Calculated properties

As₅AuCa₈ (#82) by r2SCAN shifted to the HSE06 gap + SOC → calculated E_onset − Eg 0.23 eV, direct-transition absorption onset at α = 10 × 10⁴ cm⁻¹ 1.71 eV, α at 589 nm (direct transitions only) 24 per μm, limiting efficiency of a 0.5-micrometre-thick solar cell based on the direct absorption spectrum 26.0 %
IrO₆Pt₂ (#12) by r2SCAN+rVV10 → average electron effective mass 3.20 mₑ
FePS (P2/m) by DFT-r2SCAN → electron spin polarisation at εF -84 %
NbNiPt₂ (#59) by DFT-r2SCAN → small-sphere absorption in water over the 400–700 nm range 7.6 μm²/μm³, small-sphere absorption in water over the 700–1350 nm range 3.2 μm²/μm³
CsSnSbS3 (P21/m) by r2SCAN+rVV10 → calculated direct gap Eg^dir 1.47 eV, calculated SOC-corrected band gap 1.42 eV
SrRh4Sb2 (P42/mnm) by DFT-r2SCAN (remark: metallic, and in good metals electrons carry most of the heat) → Pugh ratio (K/G) 2.50, longitudinal speed of sound 4.81 km s⁻¹, transverse sound velocity 2.45 km s⁻¹, mean acoustic wave velocity 2.75 km s⁻¹, Debye characteristic temperature 307 K, minimum lattice thermal conductivity κ_min 0.76 W/m·K
O₆PbRh₂Tl₂ (#12) by r2SCAN + SOC → Eg (r2SCAN+SOC) 0.71 eV
Cl₅Cs₃I₂Pb₂ (#139) by r2SCAN+rVV10 → ΔHf -1.74 eV/atom
C₈H₁₄ClN₃O₄S (#4) by r2SCAN+rVV10 → n(C 2p) per atom summed over filled states 2.5, mean energy of the filled carbon 2p states measured from the valence band edge -5.93 eV, n(H 1s) per atom summed over filled states 0.6, mean energy of the filled hydrogen 1s states measured from the valence band edge -6.44 eV, n(O 2p) per atom summed over filled states 4.7, mean energy of the filled oxygen 2p states measured from the valence band edge -4.05 eV
Ca2Bi4Sb (I4/mmm) by r2SCAN+rVV10 → average partial charge on calcium by Bader partitioning 1.38 e, average partial charge on bismuth by Bader partitioning -0.54 e, average partial charge on antimony by Bader partitioning -0.60 e
K₃S₃Zr (#12) by r2SCAN+rVV10 → nearest-neighbour bond length d(Zr–S) 2.42 Å, nearest-neighbour bond length d(K–S) 2.97 Å
Y6BiAs3P2 (C2/m) by r2SCAN+rVV10 → occupied As 4s band center relative to the Fermi level -10.43 eV, n(As 4p) per atom summed over filled states 4.0, occupied As 4p band center relative to the Fermi level -2.36 eV, n(P 3p) per atom summed over filled states 4.0, occupied P 3p band center relative to the Fermi level -2.42 eV
Ni₂O₁₀P₂U (#12) by r2SCAN+U → net magnetization 0.00 Bohr magnetons per atom
AlCuFeO₄ (#91) by r2SCAN+U → calculated energy gap for the semiconducting spin direction 1.94 eV
PdRuSn₂Sr (#129) by DFT-r2SCAN → n(Sn 5p) per atom summed over filled states 2.8, occupied Sn 5p band center relative to the Fermi level -2.74 eV
Ba₃O₅V (#140) by r2SCAN+U shifted to the HSE06 gap → n(0) 1.94, ε∞ 3.77, n(589 nm) 1.98, long-wavelength birefringence 0.005, 589 nm birefringence 0.001, direct-transition absorption onset at α = 1 × 10⁴ cm⁻¹ 3.43 eV
IrSbSr (#12) by r2SCAN+rVV10 → unscreened Drude plasma energy 2.38 eV, lowest bare plasma energy over all polarisations 2.13 eV, lowest-energy plasmon 12.41 eV, Q_LSP (−ε′/ε″) at 633 nm 0.02, solar absorptivity of the opaque material 54 %, T_lum (film thickness 10 nm) 35 %
La5SnSe4 (I4/m) by r2SCAN+rVV10 → second-order elastic constant C16 25.8 GPa
V4ZnGaC2 (P-6m2) by DFT-r2SCAN → n(Ga 4p) per atom summed over filled states 2.3, occupied Ga 4p band center relative to the Fermi level -3.58 eV, n(C 2p) per atom summed over filled states 3.3, occupied C 2p band center relative to the Fermi level -4.67 eV
GaIrS3 (P21/m), 193Ir Mössbauer spectrum by r2SCAN+rVV10 → Ir IS vs. Ir metal -0.80 mm/s
CaCl₄KRb (#107) by r2SCAN+rVV10 → ΔHf -2.50 eV/atom
Am₂IO₂ (#12) by DFT-r2SCAN → ΔHf -2.76 eV/atom
Ga₃TiZr₄ (#25) by DFT-r2SCAN → imaginary part of the interband dielectric function at 0.5 eV 59, imaginary part of the interband dielectric function at 0.75 eV 30, imaginary part of the interband dielectric function at 1 eV 27, imaginary part of the interband dielectric function at 1.25 eV 30, imaginary part of the interband dielectric function at 1.5 eV 25, imaginary part of the interband dielectric function at 2 eV 21
BIr₂ (#194) by DFT-r2SCAN → density of states at the Fermi level 0.60 per eV per atom
CoRhTi₂ (#123) by DFT-r2SCAN → unscreened Drude plasma energy 4.59 eV, lowest bare plasma energy over all polarisations 4.22 eV, lowest-energy plasmon 14.14 eV, solar absorptivity of the opaque material 45 %, T_lum (film thickness 10 nm) 22 %, bandwidth of hyperbolic dispersion 0.00 eV
garnet-type Na₁.₅Li₁.₅CrF₆ by r2SCAN+U → Vzz(F) 7.50 ×10²¹ V/m², EFG asymmetry (F) 0.11
BiBr₈NaPb₂ (#10) by r2SCAN shifted to the HSE06 gap + SOC → calculated E_onset − Eg 0.23 eV, direct-transition absorption onset at α = 10 × 10⁴ cm⁻¹ 2.69 eV, α at 589 nm (direct transitions only) 0.00 per μm, limiting efficiency of a 0.5-micrometre-thick solar cell based on the direct absorption spectrum 11.8 %
AlIrPtZn (#99) by DFT-r2SCAN → CIELAB lightness 77, CIELAB a* 2, CIELAB yellow-blue coordinate b* 6, CIELAB chroma C* 6
ordered Hf₀.₅Zr₀.₅Pt (#38) by DFT-r2SCAN → N_5d(EF) of Hf in states/(eV·Hf atom) 0.43, N_4d(EF) of Zr in states/(eV·Zr atom) 0.49, N_5d(EF) of Pt in states/(eV·Pt atom) 0.093
AlGa₆Pd (#12) by DFT-r2SCAN → imaginary part of the interband dielectric function at 0.5 eV 113, imaginary part of the interband dielectric function at 0.75 eV 63, imaginary part of the interband dielectric function at 1 eV 52, imaginary part of the interband dielectric function at 1.25 eV 42, imaginary part of the interband dielectric function at 1.5 eV 41, imaginary part of the interband dielectric function at 2 eV 36
TmNiC2 (Amm2) by DFT-r2SCAN → imaginary part of the interband dielectric function at 3 eV 8.0, imaginary part of the interband dielectric function at 5 eV 5.6
CoGa₄Ni₃ (#139) by DFT-r2SCAN → average partial charge on cobalt by Bader partitioning -0.21 e, average partial charge on nickel by Bader partitioning -0.36 e, average partial charge on gallium by Bader partitioning 0.32 e